Formula	Symmetry	Functional	Effective mass of conduction electrons along a direction inclined 2° to the reciprocal lattice vector a* [m_0]	m_e* (2° from [001]) [m_0]	m_e*[010] [m_0]
Sn₂MgCaSe₄	P2/m	r2SCAN+rVV10	0.22	0.27	0.39